* Au3AgPd20 [I4/mmm], +1.6% [110] uniaxial strain: PET-OMat-S (machine-learned potential) average volume per atom 16 Å³/atom